{"compound": "HfRhPt", "space_group": "P63/mmc, hexagonal", "method": "HSE06 hybrid DFT", "average volume per atom [Å³/atom]": 16.2}